DFT results

Ba2VS4 (space group P21/m), Cr incorporated on the vanadium sublattice, 1/4 substitution | HSE12 | electronic density of states near the Fermi level (within about 0.4 eV) 0.000 states/eV per atom | total magnetization of the cell 5 μB | largest local magnetic moment (spin contribution) 2.072 μB
Sr2Au3Ga (space group Pmm2), neutral antisite Au on the Ga sublattice, 24 atoms per supercell | rev-vdW-DF2 | electronic density of states near the Fermi level (within about 0.4 eV) 0.490 states/eV per atom
Zr2Zn3In3 (space group Pmmm), Mo incorporated on the Zr sublattice, 1/8 substitution | LDA | electronic density of states near the Fermi level (within about 0.4 eV) 0.311 states/eV per atom
Ag3Cl5F (space group Imm2) | r2SCAN+D3(BJ) | electronic density of states near the Fermi level (within about 0.4 eV) 0.610 states/eV per atom